{"compound": "1,5-cyclooctadiene adsorbed on hydroxylated α-Al2O3(0001), with 15.3 bridging OH per nm²", "system": "associative (non-dissociative) adsorption at 0.73 nm⁻²", "method": "ωB97M-V//r2SCAN+rVV10", "remark": "not checked against measurements", "E_ads (negative for stable adsorption) [eV]": -0.77}